Computed values

Within r2SCAN, Ge4PdPt2 in No. 12 is found to have a real part of the dielectric function at 633 nm of -1.5 and a dielectric loss factor ε″ at 633 nm wavelength of 23. Within r2SCAN, PuNi3-type Ir3Nd is found to have a DOS at the Fermi level (SOC included) of 0.76 per eV per atom.